{"compound": "hexagonal Cu4PdSr", "space_group": "#187", "method": "PBEsol", "resistivity times mean free path, ρλ (in the basal plane) [10⁻¹⁶ Ω m²]": 17.05, "resistivity times mean free path, ρλ (along c) [10⁻¹⁶ Ω m²]": 15.74, "Poisson's ratio (Hill average)": 0.313, "longitudinal speed of sound in a polycrystal [km/s]": 4.574, "transverse speed of sound in a polycrystal [km/s]": 2.385, "elastic Debye temperature [K]": 316.5}
{"compound": "Mo", "space_group": "Im-3m", "system": "+3% uniaxial strain along [001], other dimensions held", "method": "LAK", "resistivity times mean free path, ρλ (in the basal plane) [10⁻¹⁶ Ω m²]": 7.247, "resistivity times mean free path, ρλ (along c) [10⁻¹⁶ Ω m²]": 7.279, "energy relative to the unstrained cell [meV/atom]": 18.47, "uniaxial stress, positive in tension [GPa]": 12.27}
{"compound": "tetragonal CuPdCaP2", "space_group": "#119", "method": "PBEsol", "resistivity times mean free path, ρλ (in the basal plane) [10⁻¹⁶ Ω m²]": 18.95, "resistivity times mean free path, ρλ (along c) [10⁻¹⁶ Ω m²]": 17.29, "Poisson's ratio (Hill average)": 0.294, "longitudinal speed of sound in a polycrystal [km/s]": 5.748, "transverse speed of sound in a polycrystal [km/s]": 3.106, "elastic Debye temperature [K]": 412.6}
{"compound": "hexagonal Pd5Pt", "space_group": "#187", "method": "PBEsol", "resistivity times mean free path, ρλ (in the basal plane) [10⁻¹⁶ Ω m²]": 3.863, "resistivity times mean free path, ρλ (along c) [10⁻¹⁶ Ω m²]": 6.606, "Poisson's ratio (Hill average)": 0.393, "longitudinal speed of sound in a polycrystal [km/s]": 4.543, "transverse speed of sound in a polycrystal [km/s]": 1.910, "elastic Debye temperature [K]": 262.6}
{"compound": "trigonal Al2CuRu3", "space_group": "#156", "method": "PBEsol", "resistivity times mean free path, ρλ (in the basal plane) [10⁻¹⁶ Ω m²]": 8.210, "resistivity times mean free path, ρλ (along c) [10⁻¹⁶ Ω m²]": 15.02, "Poisson's ratio (Hill average)": 0.348, "longitudinal speed of sound in a polycrystal [km/s]": 5.745, "transverse speed of sound in a polycrystal [km/s]": 2.776, "elastic Debye temperature [K]": 389.1}
{"compound": "trigonal Al3Ni2Rh", "space_group": "#164", "method": "PBEsol", "resistivity times mean free path, ρλ (in the basal plane) [10⁻¹⁶ Ω m²]": 8.309, "resistivity times mean free path, ρλ (along c) [10⁻¹⁶ Ω m²]": 7.530, "Poisson's ratio (Hill average)": 0.365, "longitudinal speed of sound in a polycrystal [km/s]": 6.152, "transverse speed of sound in a polycrystal [km/s]": 2.833, "elastic Debye temperature [K]": 411.6}
{"compound": "tetragonal CuCa2Sr", "space_group": "#99", "method": "r2SCAN", "resistivity times mean free path, ρλ (in the basal plane) [10⁻¹⁶ Ω m²]": 19.61, "resistivity times mean free path, ρλ (along c) [10⁻¹⁶ Ω m²]": 19.25}
{"compound": "LaCdGa2Al", "space_group": "I-4m2", "method": "PBEsol", "resistivity times mean free path, ρλ (in the basal plane) [10⁻¹⁶ Ω m²]": 20.59, "resistivity times mean free path, ρλ (along c) [10⁻¹⁶ Ω m²]": 13.71, "Poisson's ratio (Hill average)": 0.271, "longitudinal speed of sound in a polycrystal [km/s]": 4.427, "transverse speed of sound in a polycrystal [km/s]": 2.479, "elastic Debye temperature [K]": 299.0}
{"compound": "CdAg", "space_group": "P4/nmm", "method": "PBEsol", "resistivity times mean free path, ρλ (in the basal plane) [10⁻¹⁶ Ω m²]": 8.878, "resistivity times mean free path, ρλ (along c) [10⁻¹⁶ Ω m²]": 10.27}
{"compound": "Sc2Se", "space_group": "P-3m1", "method": "PBEsol", "resistivity times mean free path, ρλ (in the basal plane) [10⁻¹⁶ Ω m²]": 20.66, "resistivity times mean free path, ρλ (along c) [10⁻¹⁶ Ω m²]": 20.34}
{"compound": "hexagonal NiAgLa2Sb2", "space_group": "#187", "method": "PBEsol", "resistivity times mean free path, ρλ (in the basal plane) [10⁻¹⁶ Ω m²]": 17.58, "resistivity times mean free path, ρλ (along c) [10⁻¹⁶ Ω m²]": 28.78, "Poisson's ratio (Hill average)": 0.324, "longitudinal speed of sound in a polycrystal [km/s]": 3.963, "transverse speed of sound in a polycrystal [km/s]": 2.023, "elastic Debye temperature [K]": 232.2}
{"compound": "rhombohedral Mo2NbC2", "space_group": "#166", "method": "PBEsol", "resistivity times mean free path, ρλ (in the basal plane) [10⁻¹⁶ Ω m²]": 7.391, "resistivity times mean free path, ρλ (along c) [10⁻¹⁶ Ω m²]": 12.05, "Poisson's ratio (Hill average)": 0.304, "longitudinal speed of sound in a polycrystal [km/s]": 7.371, "transverse speed of sound in a polycrystal [km/s]": 3.910, "elastic Debye temperature [K]": 572.0}
{"compound": "tetragonal Ru2Nb", "space_group": "#139", "system": "lattice fixed to that of MoRu2", "method": "r2SCAN", "resistivity times mean free path, ρλ (in the basal plane) [10⁻¹⁶ Ω m²]": 5.917, "resistivity times mean free path, ρλ (along c) [10⁻¹⁶ Ω m²]": 12.94}
{"compound": "rhombohedral ZrHfN2", "space_group": "#166", "method": "r2SCAN", "resistivity times mean free path, ρλ (in the basal plane) [10⁻¹⁶ Ω m²]": 7.286, "resistivity times mean free path, ρλ (along c) [10⁻¹⁶ Ω m²]": 9.088, "energy relative to the P63/mmc structure [meV/atom]": 48.75}
{"compound": "rhombohedral GaInTe2", "space_group": "#166", "method": "PBEsol", "resistivity times mean free path, ρλ (in the basal plane) [10⁻¹⁶ Ω m²]": 11.80, "resistivity times mean free path, ρλ (along c) [10⁻¹⁶ Ω m²]": 12.77}
{"compound": "tetragonal CuZrHf2N", "space_group": "#123", "method": "PBEsol", "resistivity times mean free path, ρλ (in the basal plane) [10⁻¹⁶ Ω m²]": 14.59, "resistivity times mean free path, ρλ (along c) [10⁻¹⁶ Ω m²]": 12.93, "Poisson's ratio (Hill average)": 0.266, "longitudinal speed of sound in a polycrystal [km/s]": 5.222, "transverse speed of sound in a polycrystal [km/s]": 2.949, "elastic Debye temperature [K]": 384.7}
{"compound": "cubic Al2NiMo", "space_group": "#225", "system": "under biaxial strain of +3% in the (001) plane", "method": "r2SCAN", "resistivity times mean free path, ρλ (in the basal plane) [10⁻¹⁶ Ω m²]": 7.195, "resistivity times mean free path, ρλ (along c) [10⁻¹⁶ Ω m²]": 7.689, "mean in-plane stress, positive in tension [GPa]": 6.299}
{"compound": "trigonal PtAs", "space_group": "#164", "method": "PBEsol", "resistivity times mean free path, ρλ (in the basal plane) [10⁻¹⁶ Ω m²]": 9.409, "resistivity times mean free path, ρλ (along c) [10⁻¹⁶ Ω m²]": 15.21}
{"compound": "tetragonal AlCuNiPd", "space_group": "#119", "method": "r2SCAN", "resistivity times mean free path, ρλ (in the basal plane) [10⁻¹⁶ Ω m²]": 14.35, "resistivity times mean free path, ρλ (along c) [10⁻¹⁶ Ω m²]": 6.465}
{"compound": "tetragonal PdRuZr4", "space_group": "#123", "method": "PBEsol", "resistivity times mean free path, ρλ (in the basal plane) [10⁻¹⁶ Ω m²]": 10.17, "resistivity times mean free path, ρλ (along c) [10⁻¹⁶ Ω m²]": 17.62, "Poisson's ratio (Hill average)": 0.319, "longitudinal speed of sound in a polycrystal [km/s]": 5.131, "transverse speed of sound in a polycrystal [km/s]": 2.647, "elastic Debye temperature [K]": 331.3}
{"compound": "hexagonal InCuBa", "space_group": "#187", "method": "SG4", "resistivity times mean free path, ρλ (in the basal plane) [10⁻¹⁶ Ω m²]": 15.81, "resistivity times mean free path, ρλ (along c) [10⁻¹⁶ Ω m²]": 12.93}
{"compound": "trigonal AlW2", "space_group": "#164", "method": "BEEF-vdW", "resistivity times mean free path, ρλ (in the basal plane) [10⁻¹⁶ Ω m²]": 8.519, "resistivity times mean free path, ρλ (along c) [10⁻¹⁶ Ω m²]": 11.81}
{"compound": "tetragonal Pt2MoZr3", "space_group": "#123", "method": "PBEsol", "resistivity times mean free path, ρλ (in the basal plane) [10⁻¹⁶ Ω m²]": 9.819, "resistivity times mean free path, ρλ (along c) [10⁻¹⁶ Ω m²]": 13.95, "Poisson's ratio (Hill average)": 0.391, "longitudinal speed of sound in a polycrystal [km/s]": 4.471, "transverse speed of sound in a polycrystal [km/s]": 1.889, "elastic Debye temperature [K]": 242.6}
{"compound": "trigonal AuCuTe2", "space_group": "#156", "method": "r2SCAN", "resistivity times mean free path, ρλ (in the basal plane) [10⁻¹⁶ Ω m²]": 12.17, "resistivity times mean free path, ρλ (along c) [10⁻¹⁶ Ω m²]": 16.69}